Computed values

detailed balance with unit sticking on rev-vdW-DF2 gives BBr₃ on Mo(111) (remark: this method missed its lab check on binding energies; some starts fell apart, so it may be short-lived) a log10(k_d/s⁻¹) for desorption at 200 °C of -15.4, a log10(k_d/s⁻¹) for desorption at 300 °C of -10.0 and a log10(k_d/s⁻¹) for desorption at 400 °C of -6.1.

detailed balance with unit sticking on rev-vdW-DF2 predicts that Ru(chd)(CO)3 adsorbed on Ru(10-15) (chd: 1,3-cyclohexadiene) (remark: this method missed its lab check on binding energies; some starts fell apart, so it may be short-lived) has a log10(k_d/s⁻¹) for desorption at 200 °C of -22.5, a log10(k_d/s⁻¹) for desorption at 300 °C of -14.9 and a log10(k_d/s⁻¹) for desorption at 400 °C of -9.6.